First-principles data

Compound  System  Method  Remark  Initial-state O 1s core-level shift (CLS) from the mean O binding energy in the defect-free film [eV]  O 1s binding energy shift in the initial-state approximation, relative to the same atom without the defect [eV]
low-density a-InGaZnO₄ (ρ = 5.24 g/cm³)  O atom (bonded to 1 In and 2 Zn; 2.64 Å from the defect) at an O vacancy holding two H (charge +2; as one H on metal and a hydroxyl; the missing O was bonded to 2 Ga and 1 Zn; nearest metals Ga at 1.8 Å, Zn at 2.0 Å, Ga at 2.7 Å, Zn at 3.1 Å and Zn at 3.6 Å)  r²SCAN  not checked against measurements; a learned potential made the glass; without the cell's charged background, about 0.2 eV higher per unit of positive charge; with the core hole its sign may differ  -0.43  0.16